DFT results

Compound & Space group & System & Theory & Mean atomic volume [Å³/atom] \\
\hline
monoclinic ordered InGaS$_{0.5}$Te$_{2.5}$ & Cm & (100) plane strained biaxially by +1.5% & HSE06 & 34 \\